DFT results

1. tetragonal HfPd2Ag (#123), (110) face, 4.8 Å thin film: PET-OMat-S (machine-learned potential) surface energy 1.23 J/m²
2. tetragonal LaIr2GeSi (#107), (100) face, 12.4 Å thin film: HISS (remark: doubtful: it includes the strain energy of another functional's geometry) surface energy 1.84 J/m²